crystal & space group & system & method & remark & result \\
\hline
Cd₃Zn₄Se₇ & R3m & -1% (0001) biaxial strain & DFT (r2SCAN) & - & volume 25 Å³ per atom \\
CsRbSbF₅ & Amm2 & - & DFT (LDA) & - & mean electron mass 1.15 electron masses \\
BaZn₂Sn₃ & P6/mmm & - & DFT (r2SCAN) & - & energy of formation -0.2 eV per atom \\
Na₃SH & Pm3̄m & - & DFT (LDA) & - & shear modulus (Hill average) 26.91 GPa; Young's modulus (Hill average) 64.67 GPa; elastic constant C11 77.01 GPa; elastic constant C12 15.67 GPa; elastic constant C44 24.66 GPa \\
SrPdH6 & R-3m & -0.75% uniaxial strain along [0001] & DFT (r2SCAN) & - & calculated smallest direct gap 2.918 eV \\
ordered Zn₀.₂₅Cd₀.₂₅Hg₀.₅Te & P4̄2m & - & vdW-DF3-opt2 & - & bulk modulus 40 GPa \\
MgAgP & P4/nmm & - & PET-MAD-S 1.6 (machine-learned potential) & - & energy of formation -0.4 eV per atom \\
PdCo₈ & I4/mmm & (001) plane strained biaxially by +3%, remaining dimensions unchanged & DFT (r2SCAN) & - & lowest optical phonon at the zone centre (negative if imaginary) 134.1 cm⁻¹ \\
Pt₂AgGa & I4/mmm & - & MS2 & - & density of states within about 0.2 eV of the Fermi level 0.264 states/eV per atom; mean Fermi velocity 9.788 10⁵ m/s \\
ordered K₁.₅Rb₀.₅Sn₀.₅Ge₀.₅As₂ & P1 & - & DFT (PBEsol) & - & hole mass (harmonic mean over directions) 1.063 m_e; shear modulus (Hill average) 8.21 GPa; Young's modulus (Hill average) 21.72 GPa; highest zone-centre vibration of the computed cell 249.4 cm⁻¹; energy of mixing from K3RbGe2As4 and K3RbSn2As4 in the Cm structure 4.202 meV/atom; Poisson's ratio (Hill average) 0.324 \\
Be2Cd3SeS4 & Cm & - & DFT (PBEsol) & - & volume 20 Å³ per atom \\
CuSc4AlTe8 & P-42m & on the lattice of CuIn4AlTe8 & DFT (r2SCAN) & - & calculated band gap 1.2 eV \\
CsCl-type RhIn & - & -1.6% (110) biaxial strain & HISS & without LO-TO splitting & top optical phonon 205 cm⁻¹ \\
MgSc₂SnN₄ & I4̄2m & - & HSE12s & - & calculated smallest direct gap 3.927 eV; hole mass (harmonic mean over directions) 1.523 m_e; shear modulus (Hill average) 55.80 GPa; Young's modulus (Hill average) 148.4 GPa; elastic constant C11 183.4 GPa; elastic constant C12 125.7 GPa \\
Hf2ZrN & Immm & on the lattice of Hf2TiN & DFT (PBEsol) & - & resistivity at 300 K 29 μΩ cm \\
Hf₂Mn₃Ir & R3̄m & - & HSEsol & not the ground state & volume 16 Å³ per atom \\